{"compound": "diamond cubic Si", "space_group": "Fd-3m", "system": "B on Si's site next to interstitial Fe, charge 0, spin 3/2, about C3v symmetry, nucleus: Fe with 1 B at 2.26 Å and 9 Si at 2.40 to 2.81 Å, part of the defect and with the most spin", "method": "DD-PBE0 on HSE06 geometries", "remark": "transition-metal guests' couplings missed their lab check; the orbital term is left out, and may be large", "isotropic ⁵⁷Fe hyperfine coupling constant A_iso [MHz]": -13.2, "b(⁵⁷Fe) in A∥ = a + 2b [MHz]": 2.52}
{"compound": "wurtzite GaN", "system": "Fe-vacancy pair (Fe_Ga–V_N), charge +1, spin 5/2, about Cs symmetry, nucleus: Fe with 3 N at 1.93 to 1.94 Å, part of the defect and with the most spin", "method": "DD-PBE0 on HSE06 geometries", "remark": "transition-metal guests' couplings missed their lab check; the orbital term is left out, and may be large", "isotropic ⁵⁷Fe hyperfine coupling constant A_iso [MHz]": -10.5, "b(⁵⁷Fe) in A∥ = a + 2b [MHz]": -0.90}